Relaxed structures from a DFT study of the gas-phase ligand exchange TaH3F2 + SiH4 → TaH4F + SiH3F

They can include metastable forms and fragments. Learned potentials proposed many of the starting structures.

The products' complex (2 F, 7 H, 1 Si and 1 Ta atoms, singlet), relaxed in ωB97X-D3(BJ):
11
pbc="F F F"
Ta -0.116 1.005 0.429
F 1.543 -2.315 -0.598
F 0.031 0.964 2.274
H 1.296 1.722 -0.33
H -1.732 1.496 -0.011
H -0.266 2.693 0.052
Si 0.17 -1.481 -0.421
H 1.028 -0.118 -0.579
H -0.696 -2.135 -1.417
H -0.138 -1.582 1.038
H -1.119 -0.249 -0.437
